DFT results

When B2 AuCd in Pm-3m is calculated with HSE (remark: not checked against measurements; the lattice has imaginary phonons at 295 K in one or more functionals), the total Fermi surface area, summed over both spins is 32.8 Å⁻², the Fermi velocity averaged over the Fermi surface is 17.6 ×10⁵ m/s and the N(E$_{F}$) is 0.220 states/(eV atom).
We ran HSE on alpha-ThSi2-type LaSi2 in I41/amd (remark: not checked against measurements) and found that its total Fermi surface area, summed over both spins is 20.7 Å⁻², its Fermi velocity averaged over the Fermi surface is 8.49 ×10⁵ m/s and its N(E$_{F}$) is 0.367 states/(eV atom).
When NiAs-type PtBi in P63/mmc is calculated with GGA-PBEsol (remark: not checked against measurements), the total Fermi surface area, summed over both spins is 31.4 Å⁻², the Fermi velocity averaged over the Fermi surface is 10.1 ×10⁵ m/s and the N(E$_{F}$) is 0.453 states/(eV atom).
We ran HSE on Ni$_{2}$In$_{3}$ in P-3m1, no. 164 (remark: not checked against measurements) and found that its total Fermi surface area, summed over both spins is 22.5 Å⁻², its Fermi velocity averaged over the Fermi surface is 10.2 ×10⁵ m/s and its N(E$_{F}$) is 0.255 states/(eV atom).
We ran LAK on L12 LuGa$_{3}$ (remark: not checked against measurements) and found that its total Fermi surface area, summed over both spins is 33.1 Å⁻², its Fermi velocity averaged over the Fermi surface is 10.6 ×10⁵ m/s and its N(E$_{F}$) is 0.409 states/(eV atom).
When C40 vanadium disilicide in P6$_{2}$22, no. 180 is calculated with RPBE (remark: not checked against measurements), the total Fermi surface area, summed over both spins is 17.7 Å⁻², the Fermi velocity averaged over the Fermi surface is 2.60 ×10⁵ m/s and the N(E$_{F}$) is 0.731 states/(eV atom).
When NiBe in Pm-3m is calculated with TASK (remark: not checked against measurements; the lattice has imaginary phonons at 295 K in one or more functionals), the total Fermi surface area, summed over both spins is 41.5 Å⁻², the Fermi velocity averaged over the Fermi surface is 6.96 ×10⁵ m/s and the N(E$_{F}$) is 0.598 states/(eV atom).
We ran RPBE on D022 HfGa$_{3}$ (remark: not checked against measurements) and found that its total Fermi surface area, summed over both spins is 20.0 Å⁻², its Fermi velocity averaged over the Fermi surface is 8.60 ×10⁵ m/s and its N(E$_{F}$) is 0.272 states/(eV atom).